First-principles data

- amorphous InGaZnO4 of low density (5.53 g/cm³), O atom (bonded to 3 In and 1 Zn; to 3 In without the defect; 3.49 Å from the defect) at an O vacancy holding one H (charge -1; as H on metal; the missing O was bonded to 2 In and 1 Ga; nearest metals Ga at 2.0 Å, In at 2.6 Å, In at 2.9 Å, Ga at 2.9 Å and Zn at 3.3 Å): LAK on r²SCAN geometries (remark: such values missed their lab check; a learned potential made the glass; metals trap two of the electrons, and in HSE06 such forms are almost never as stable as charge +1) ¹⁷O C_Q 2.58 MHz